First-principles data

CdZnSSe (Pmm2) | PBE+D3(BJ) | directional harmonic mean hole mass ⟨1/m_h*⟩⁻¹: 0.249 mₑ
1T-HfS₂ (P-3m1) | r2SCAN meta-GGA | directional harmonic mean hole mass ⟨1/m_h*⟩⁻¹: 0.777 mₑ